| formula | symmetry | case | theory | remark | result |
|---|---|---|---|---|---|
| Hf2ZrSnO8 | P1 | +2.4% uniaxial strain along [001], other dimensions held | HSE06@PBE | - | theoretical band gap E_g 5.22 eV |
| Cu1 Gd1 O2 | Ibam | - | PBE+U | - | max. atomic spin moment m_s 6.860 Bohr magnetons |
| In2 Sn5 | C2/m | -1% uniaxial strain along [100] | PBE | - | density of states within about 0.2 eV of the Fermi energy 0.529 states/eV per atom |
| As2 Ga1 Sb1 | R3m | - | MACE-MPA-0 (machine-learned potential) | - | formation energy from the elements 0.00 eV per atom |
| As1 Ga5 In1 P5 | P3m1 | +1% uniaxial strain along [0001] | GFN1-xTB (tight binding) | - | cell volume per atom 23.2 Å3/atom |
| Ge1 Sn1 | P63mc | +1.2% uniaxial strain along [0001] | PBEsol | - | lattice constant a 4.303 angstrom; length of lattice vector c 7.172 angstrom; density 5.526 g/cm^3; average nearest-neighbor distance 2.647 angstrom; shortest Sn–X distance (X in the first shell) 2.647 angstrom; longest Sn bond length in the first coordination shell 2.673 angstrom |
| Ag1 Co1 Ni1 | P3m1 | -1.5% uniaxial strain along [0001] | vdW-DF | doubtful | cell volume per atom 14.1 Å3/atom |
| In2MnFeO6 | P-6m2 | - | PET-OMat-S (machine-learned potential) | - | arithmetic mean of the Voigt and Reuss shear moduli 61.59 GPa; VRH-averaged elastic modulus E 163.8 GPa; C11 233.6 GPa; C12 148.4 GPa; C13 107.5 GPa; C33 249.2 GPa |
| Cr2 Mo1 | Fd-3m | on the lattice of TaCr2 | PBE | - | magnetization M 0.00 μB per atom |
| N2 O1 Ti2 | Cmc21 | - | SevenNet-0+D3(BJ) (machine-learned potential) | - | formation energy from the elements -1.81 eV per atom |
| Al1 Se6 Sr2 Ta1 | C2/m | on the lattice of Sr2AlTaS6 | PBEsol | - | average nearest-neighbor distance 2.478 angstrom; average nearest-neighbor distance at the 2-coordinate Se site 2.424 angstrom |
| B2 C5 Fe2 Lu5 | Cmmm | - | PBE | - | formation energy from the elements -0.22 eV per atom |